Computed values

Formula; System; Method; Average Z*_Born(N) for directions perpendicular to c [e]; Average cc component of the Born effective charge tensor of N [e]
wurtzite AlN with Zn on 8.33% of the cation sites and Hf on 8.33% of the cation sites; (0001) film at +2% biaxial strain, one quasi-random Al40Zn4Hf4N48 cell; r²SCAN+rVV10; -2.60; -2.83